Simulation summary

| Crystal | Symmetry | Case | Functional | Remark | Result | lab value |
|---|---|---|---|---|---|---|
| tetragonal copper monoxide (CuO) | P4_2/mmc | (1 0 1)-oriented surface, film 7.7 angstroms in thickness | RPBE | - | density of states within about 0.2 eV of the Fermi level 0.722 states/eV per atom | - |
| tetragonal HfZrGe2O8 | I-4 | neutral hafnium self-interstitial, 24-atom supercell | DFT-PBE | - | largest shift of a host atom 0.973 Å | - |
| orthorhombic RuPtAuCu | Pmm2 | - | DFT-PBE | - | lattice constant a 2.768 Å; lattice constant b 3.853 Å; lattice constant c 5.623 Å; density 15.42 g/cm³; mean distance to the nearest neighbour 2.685 Å; shortest distance between two atoms 2.670 Å | - |
| Ge5Si3C2 | Cm | (010) surface, 3.7 Å film | DFT-PBE | - | mean distance to the nearest neighbour 2.073 Å; distance between the film's outermost nuclei 3.552 Å; shortest distance between two atoms 1.804 Å | - |
| zircon (ZrSiO4) | - | (1 1 0)-oriented surface, film 4.6 angstroms in thickness | MACE-MPA-0 (machine-learned potential) | - | surface energy 1.1 J/m2 | - |
| hexagonal TiNbN2 | P-6m2 | - | DFT-PBE | - | lattice constant a 2.964 Å; lattice constant c 5.354 Å | - |
| CaH2O2 | - | 2D sheet | DFT-PBE | - | ionization energy 4.9 eV | - |
| orthorhombic ZrPtSi2(0 1 0) surface | Pmc2_1 | film 13.9 angstroms in thickness | DFT-PBEsol | - | surface energy 2.5 J/m2 | - |
| monoclinic GeSSe | C2 | - | DFT-PBEsol | - | lattice constant a 10.88 Å; lattice constant b 5.774 Å; lattice constant c 5.576 Å | - |
| tetragonal GeSiO4(1 0 0) surface | P-42_1m | film 8.6 angstroms in thickness | HSE06@PBE | - | electron affinity 5.1 eV | - |
| B20 manganese monogermanide | - | - | DFT (LDA) | - | net moment 0.5 μB/atom | saturation moment per atom 0.95 μB (B20, in a saturating field, 5 K, approximate; field-induced technical saturation above about 13 T, helimagnet, magnetization curves) |
| monoclinic VRuO4(0 1 0) surface | P2_1/c | film 9.5 angstroms in thickness | DFT (LDA) | - | surface energy 1.3 J/m2 | - |
| trigonal InGaS2 | P-3m1 | 2D sheet, 4L | DFT (LDA) | - | ionization energy 5.9 eV | - |
| K4ZnPAs | R3m | - | MACE-MPA-0 (machine-learned potential) | - | bulk modulus 15 GPa | - |
| hexagonal WSSe | P-6m2 | niobium on the tungsten site (next to 6 S), 1 of 8 replaced | rev-vdW-DF2 | - | substitution energy -0.9 eV | - |
| rhombohedral cobaltic fluoride (CoF3) | R-3c | - | DFT-PBE | not the ground state | energy of formation -1.7 eV/atom | formation enthalpy -187 kcal/mol, or -2.03 eV/atom (single crystal, 298 K) |